Simulation summary

Q: What does optB88-vdW give for Be2Li3NaTe2S2 in Cm?
A: The calculated band-gap energy is 2.73 eV.

Task: estimate the r2SCAN meta-GGA result for MgCaSi2Ge in Pm.
Answer: atomic volume 23.2 A^3/atom

Q: What does optB88-vdW give for CaMg2BN3 in P6_3/mmc (-0.5% (0001) biaxial strain)?
A: The atomic volume is 14.5 A^3/atom.

Q: What does HSE06 hybrid DFT give for YLaRbKTe4 in P2/m?
A: The calculated smallest valence-to-conduction band gap at the same k-point is 2.137 eV.

Task: estimate the r2SCAN+SOC result for NbSi5Mo2Ru4 in I4/mmm.
Answer: heat of formation -0.42 eV atom⁻¹

Q: What does r2SCAN meta-GGA give for MnSn in P6/mmm (remark: without LO-TO splitting)?
A: The highest Γ-point phonon frequency is 270 cm-1.

Task: estimate the HSE06 hybrid DFT result for Ba2SiGeO6 in P21.
Answer: calculated band-gap energy 5.78 eV

Task: estimate the HSE06 hybrid DFT result for cubic perovskite magnesium metastannate.
Answer: atomic volume 12.6 A^3/atom

Task: estimate the HSE06 hybrid DFT result for AlInAgZr in Pmmm.
Answer: D(E) averaged from about 0.2 eV below to about 0.2 eV above EF 0.281 states/eV per atom and average Fermi velocity 7.230 10⁵ m/s

Task: estimate the PET-OMat-S (machine-learned potential) result for AlZn2AgTe4 in I-42m.
Answer: heat of formation -0.42 eV atom⁻¹

Task: estimate the r2SCAN+D3(BJ) result for Sn2ZrSe6 in R-3 (remark: without LO-TO splitting).
Answer: highest Γ-point phonon frequency 249 cm-1

Task: estimate the TASK result for Cs2RbRhCl6 in Fm-3m.
Answer: direction-averaged hole mass mh (harmonic mean) 5.664 m_e

Task: estimate the optPBE-vdW result for rhombohedral graphite (carbon) (under 1.5 GPa) (remark: doubtful: the k-mesh, or the interpolation on it, may be too coarse; without LO-TO splitting).
Answer: highest Γ-point phonon frequency 1548 cm-1
In the lab, C (diamond, Fd-3m) at ambient pressure shows a highest zone-centre phonon of 1332 cm⁻¹ (single crystal, Raman).

Task: estimate the r2SCAN meta-GGA result for beta-molybdenum digermanide in I4/mmm (-1.6% [001] uniaxial strain).
Answer: mean lateral strain ε_lat 0.304 %

Q: What does rVV10 give for In5BiS2Se2Te5 in Cm?
A: The atomic volume is 30.8 A^3/atom.

Task: estimate the SevenNet-0 (machine-learned potential) result for InRuBa2O6 in Fm-3m (+0.5% (111) biaxial strain) (remark: not the ground state).
Answer: frequency of the lowest Γ-point optical mode (negative values denote imaginary frequencies) -51.23 cm-1

Q: What does HSE06 hybrid DFT give for InMnV in I4mm (remark: without LO-TO splitting)?
A: The highest Γ-point phonon frequency is 383 cm-1.

Q: What does HSE06 hybrid DFT give for CdAg2SiSe4 in I-42m (+0.5% [001] uniaxial strain)?
A: The a-axis length is 5.830 Å, the cell parameter along the c axis is 12.22 Å, the density ρ is 5.373 g/cc, the mean NN distance is 2.433 Å, the shortest Se nearest-neighbour distance is 2.291 Å and the maximum first-shell Se–neighbour separation r_max is 2.689 Å.

Q: What does r2SCAN meta-GGA give for Zn2Rh3Sb in P-3m1 (+2% [11-20] uniaxial strain) (remark: without LO-TO splitting)?
A: The highest Γ-point phonon frequency is 205 cm-1.

Q: What does rVV10 give for WV2S5Te in Cm?
A: The magnetic moment per atom is 0.11 μ_B/atom.

Task: estimate the AM05 result for Zn3CdS3Te in P3m1 (under 2 GPa).
Answer: calculated band-gap energy 0.25 eV

Q: What does DFT (PBEsol) give for In2AlAs2Bi in Cm (remark: without LO-TO splitting)?
A: The highest Γ-point phonon frequency is 335 cm-1.

Q: What does MACE-MPA-0+D3(BJ) (machine-learned potential) give for Ga7InSe6S2 in P3m1 (-1% [11-20] uniaxial strain)?
A: The atomic volume is 24.5 A^3/atom.

Q: What does HSE06 hybrid DFT give for Sr2SeTe in P4/mmm (remark: doubtful: it includes the strain energy of another functional's geometry)?
A: The energy difference ΔE with respect to the R-3m phase is 24.89 meV atom⁻¹.

Task: estimate the DFT (PBEsol) result for IrGe2 in Fm-3m.
Answer: C44 28.14 GPa, ν_VRH 0.423, vL (polycrystal) 4.194 km s⁻¹, polycrystalline transverse sound velocity 1.535 km s⁻¹ and Debye temperature derived from elastic moduli 201.1 K

Task: estimate the HSE06 hybrid DFT result for RhMoNb2 in Fm-3m (remark: doubtful: it includes the strain energy of another functional's geometry).
Answer: heat of formation -0.28 eV atom⁻¹

Task: estimate the DFT (PBEsol) result for Y4Te3S4 in C2/m (+2.4% shear strain between [100] and [010]).
Answer: E_strained − E_unstrained 1.242 meV atom⁻¹ and τ_shear 0.621 GPa

Q: What does MACE-MPA-0 (machine-learned potential) give for La2LiO3H in Immm (remark: without LO-TO splitting)?
A: The highest Γ-point phonon frequency is 1325 cm-1.

Q: What does DFT (PBEsol) give for Cu4PtCa in P-6m2?
A: The bulk modulus B0 is 124 GPa.

Q: What does DFT (PBEsol) give for Ca3SnS4 in P4/mmm?
A: The atomic volume is 22.8 A^3/atom.

Q: What does DFT (PBEsol) give for LaGeNO2 in Imma?
A: The electron effective mass is 0.76 m_e.

Task: estimate the r2SCAN meta-GGA result for Sn2GeSi in R3m.
Answer: D(E) averaged from about 0.2 eV below to about 0.2 eV above EF 0.076 states/eV per atom